rhombohedral TiMnCoSn (space group R-3m, No. 166)
functional: DFT (PBEsol)
computed energy band gap: 0.0 eV